Simulation summary

AuPd₃YB [P3̄1m], neutral B monovacancy, 36 atoms/cell
functional: r²SCAN
density of states within about 0.4 eV of the Fermi energy: 0.342 states/eV per atom

Nb2W2S7Se [P1]
functional: rVV10
density of states within about 0.4 eV of the Fermi energy: 0.525 states/eV per atom